Computed values

## ordered Hf0.5Zr1.5CN in Cm, no. 8, S-for-N substitution (next to 1 Hf and 5 Zr), 25% S substitution
SCAN results
density of states within about 0.4 eV of the Fermi energy: 0.283 states/eV per atom

## chalcopyrite CuInS2(110) surface in I-42d, no. 122, film 5.8 angstroms in thickness
HSE03 results
E_vac − E_CBM: 4.05 eV
expt.: CuInS2 (chalcopyrite, I-42d): electron affinity 4.04 eV